DFT results

transition-state theory on rev-vdW-DF2//r2SCAN+rVV10 gives bis(2,4-dimethylpentadienyl)ruthenium adsorbed on amorphous HfO2 with 6.7 OH per nm² (1.19 nm² cell) (remark: not checked against measurements; one patch of a glass that a learned potential made) a Arrhenius activation energy of molecular desorption (250 °C) of 1.08 eV, a log10 of the rate constant of molecular desorption in s⁻¹ (150 °C) of 5.0, a log10 of the rate constant of molecular desorption in s⁻¹ (250 °C) of 7.5, a log10 of the rate constant of molecular desorption in s⁻¹ (350 °C) of 9.1 and a log10 of the rate constant of molecular desorption in s⁻¹ (450 °C) of 10.3.
transition-state theory on ωB97M-V//r2SCAN+rVV10 gives tetrakis(ethylmethylamido)hafnium adsorbed on amorphous SiO2 after drying, with exposed, strained Si and a free OH coverage of 1.4 per nm² (1.45 nm² cell) (remark: not checked against measurements; one patch of a glass that a learned potential made; the slab has a lower form) a Arrhenius activation energy of molecular desorption (250 °C) of 3.66 eV, a log10 of the rate constant of molecular desorption in s⁻¹ (150 °C) of -19.6, a log10 of the rate constant of molecular desorption in s⁻¹ (250 °C) of -11.3, a log10 of the rate constant of molecular desorption in s⁻¹ (350 °C) of -5.6 and a log10 of the rate constant of molecular desorption in s⁻¹ (450 °C) of -1.6.
transition-state theory on rev-vdW-DF2//r2SCAN+rVV10 gives tetrakis(dimethylamido)hafnium adsorbed on a full inhibitor layer of trimethoxy(phenyl)silane (bound by SiPh(OMe)3 → SiC9H13O3* + ½ H2; 1.3 per nm²) on bare tungsten(110) (1.48 nm² cell) (remark: not checked against measurements; with estimated vibrations) a Arrhenius activation energy of molecular desorption (250 °C) of 0.82 eV, a log10 of the rate constant of molecular desorption in s⁻¹ (150 °C) of 9.3, a log10 of the rate constant of molecular desorption in s⁻¹ (250 °C) of 11.2 and a log10 of the rate constant of molecular desorption in s⁻¹ (350 °C) of 12.4.
transition-state theory on HSE06-D3(BJ)//r2SCAN+rVV10 gives tetrakis(dimethylamido)titanium adsorbed on a full inhibitor layer of aniline (bound by aniline + OH* → C6H6N* + H2O; 2.7 per nm²) on a-TiO2 (4.1 OH/nm²) (1.46 nm² cell) (remark: not checked against measurements; it binds more strongly between the inhibitors; one patch of a glass that a learned potential made; rates may be too high at low temperature; with estimated vibrations) a Arrhenius activation energy of molecular desorption (250 °C) of 1.20 eV, a log10 of the rate constant of molecular desorption in s⁻¹ (150 °C) of 4.6, a log10 of the rate constant of molecular desorption in s⁻¹ (250 °C) of 7.3 and a log10 of the rate constant of molecular desorption in s⁻¹ (350 °C) of 9.2.
transition-state theory on optB88-vdW//r2SCAN+rVV10 predicts that WCl5 adsorbed on amorphous Si3N4 film surface with NH2 and NH site densities of 4.3 and 4.3 nm⁻², respectively (1.16 nm² cell) (remark: not checked against measurements; includes a surface proton's move; one patch of a glass that a learned potential made; the slab has a lower form) has a Arrhenius activation energy of molecular desorption (250 °C) of 2.19 eV, a log10 of the rate constant of molecular desorption in s⁻¹ (150 °C) of -7.2, a log10 of the rate constant of molecular desorption in s⁻¹ (250 °C) of -2.2, a log10 of the rate constant of molecular desorption in s⁻¹ (350 °C) of 1.2 and a log10 of the rate constant of molecular desorption in s⁻¹ (450 °C) of 3.6.
transition-state theory on optB88-vdW//r2SCAN+rVV10 gives butanal adsorbed on TiN(111) covered by a complete O layer continuing the N sublattice, with H on one third of the O atoms (0.93 nm² cell) (remark: not checked against measurements) a Arrhenius activation energy of molecular desorption (250 °C) of 0.74 eV, a log10 of the rate constant of molecular desorption in s⁻¹ (150 °C) of 8.5, a log10 of the rate constant of molecular desorption in s⁻¹ (250 °C) of 10.2, a log10 of the rate constant of molecular desorption in s⁻¹ (350 °C) of 11.3 and a log10 of the rate constant of molecular desorption in s⁻¹ (450 °C) of 12.1.
transition-state theory on optB88-vdW//r2SCAN+rVV10 predicts that RuO4 adsorbed on a full inhibitor layer of hexanethiol (bound by HexSH → C6H13S* + ½ H2; 6.1 per nm²) on bare copper(111) (1.48 nm² cell) (remark: not checked against measurements; the adsorbed precursor has a lower state, perhaps behind a barrier; with estimated vibrations) has a Arrhenius activation energy of molecular desorption (250 °C) of 0.67 eV, a log10 of the rate constant of molecular desorption in s⁻¹ (150 °C) of 7.4, a log10 of the rate constant of molecular desorption in s⁻¹ (250 °C) of 9.0 and a log10 of the rate constant of molecular desorption in s⁻¹ (350 °C) of 10.0.
transition-state theory on optB88-vdW//r2SCAN+rVV10 predicts that trimethylindium adsorbed on a full inhibitor layer of butanethiol (bound by BuSH → C4H9S* + ½ H2; 5.9 per nm²) on bare molybdenum(110) (1.54 nm² cell) (remark: not checked against measurements; with estimated vibrations) has a Arrhenius activation energy of molecular desorption (250 °C) of 0.43 eV, a log10 of the rate constant of molecular desorption in s⁻¹ (150 °C) of 11.2, a log10 of the rate constant of molecular desorption in s⁻¹ (250 °C) of 12.2 and a log10 of the rate constant of molecular desorption in s⁻¹ (350 °C) of 12.8.
transition-state theory on r2SCAN+rVV10 gives trichloro(propyl)silane adsorbed on a-Al2O3 (7.2 OH/nm²) (1.11 nm² cell) (remark: not checked against measurements; includes a surface proton's move; one patch of a glass that a learned potential made; the slab has a lower form) a Arrhenius activation energy of molecular desorption (250 °C) of 0.79 eV, a log10 of the prefactor of molecular desorption in s⁻¹ (250 °C) of 18.6, a log10 of the rate constant of molecular desorption in s⁻¹ (150 °C) of 9.2, a log10 of the rate constant of molecular desorption in s⁻¹ (250 °C) of 11.0, a log10 of the rate constant of molecular desorption in s⁻¹ (350 °C) of 12.2 and a log10 of the rate constant of molecular desorption in s⁻¹ (450 °C) of 13.0.
transition-state theory on rev-vdW-DF2//r2SCAN+rVV10 predicts that bis(cyclopentadienyl)ruthenium adsorbed on a full inhibitor layer of butanal (bound by butanal → C4H7O* + ½ H2; 3.8 per nm²), less one molecule per cell, on bare ruthenium(0001) (1.57 nm² cell) (remark: not checked against measurements; with estimated vibrations) has a Arrhenius activation energy of molecular desorption (250 °C) of 0.67 eV, a log10 of the rate constant of molecular desorption in s⁻¹ (150 °C) of 8.3, a log10 of the rate constant of molecular desorption in s⁻¹ (250 °C) of 9.8 and a log10 of the rate constant of molecular desorption in s⁻¹ (350 °C) of 10.9.
transition-state theory on optB88-vdW//r2SCAN+rVV10 gives HfCl4 adsorbed on a full inhibitor layer of (dimethylamino)trimethylsilane (bound by SiMe3(NMe2) → SiC3H9* + C2H6N*; 1.3 per nm²), less one molecule per cell, on clean C54-TiSi2(001) (1.57 nm² cell) (remark: not checked against measurements; its electronic state is in doubt; the slab has a lower form; with estimated vibrations) a Arrhenius activation energy of molecular desorption (250 °C) of 3.56 eV, a log10 of the rate constant of molecular desorption in s⁻¹ (150 °C) of -24.7, a log10 of the rate constant of molecular desorption in s⁻¹ (250 °C) of -16.6 and a log10 of the rate constant of molecular desorption in s⁻¹ (350 °C) of -11.1.
transition-state theory on r2SCAN+rVV10 gives methoxo(methyl)bis(methylcyclopentadienyl)hafnium adsorbed on bare cubic TaN(100), distorted (1.54 nm² cell) (remark: not checked against measurements; a structure isn't fully relaxed; its electronic state is in doubt; the ideal slab's distortion is peculiar to this cell) a Arrhenius activation energy of molecular desorption (250 °C) of 2.23 eV, a log10 of the prefactor of molecular desorption in s⁻¹ (250 °C) of 21.5, a log10 of the rate constant of molecular desorption in s⁻¹ (150 °C) of -5.1, a log10 of the rate constant of molecular desorption in s⁻¹ (250 °C) of 0.0, a log10 of the rate constant of molecular desorption in s⁻¹ (350 °C) of 3.4 and a log10 of the rate constant of molecular desorption in s⁻¹ (450 °C) of 5.9.
transition-state theory on optB88-vdW//r2SCAN+rVV10 predicts that tetrakis(dimethylamido)hafnium adsorbed on amorphous WO3 with 4.1 OH per nm² (a model of tungsten's native oxide) (1.46 nm² cell) (remark: not checked against measurements; one patch of a glass that a learned potential made) has a Arrhenius activation energy of molecular desorption (250 °C) of 1.88 eV, a log10 of the rate constant of molecular desorption in s⁻¹ (150 °C) of -0.8, a log10 of the rate constant of molecular desorption in s⁻¹ (250 °C) of 3.5, a log10 of the rate constant of molecular desorption in s⁻¹ (350 °C) of 6.4 and a log10 of the rate constant of molecular desorption in s⁻¹ (450 °C) of 8.5.
transition-state theory on optB88-vdW//r2SCAN+rVV10 gives Mo(C6H6)2 adsorbed on a-Ta2O5 (4.7 OH/nm²) (1.27 nm² cell) (remark: not checked against measurements; a structure isn't fully relaxed; one patch of a glass that a learned potential made; the slab has a lower form) a Arrhenius activation energy of molecular desorption (250 °C) of 1.16 eV, a log10 of the rate constant of molecular desorption in s⁻¹ (150 °C) of 3.0, a log10 of the rate constant of molecular desorption in s⁻¹ (250 °C) of 5.7, a log10 of the rate constant of molecular desorption in s⁻¹ (350 °C) of 7.4 and a log10 of the rate constant of molecular desorption in s⁻¹ (450 °C) of 8.7.